Simulation summary

With r²SCAN, we obtain for NiZrGeAs [#129] a heat of formation of -0.74 eV/atom.

Calculations on Ta₂RuNi₅ [#65] with N12 yield a heat of formation of -0.33 eV/atom.

Calculations on Mn₂CoCu₃Ni₂ [#69] with PET-OMat-S (machine-learned potential) yield a heat of formation of 0.01 eV/atom.

Calculations on LaAuAl5Ga [P4mm] with LDA (remark: doubtful: it includes the strain energy of another functional's geometry) yield a heat of formation of -0.46 eV/atom.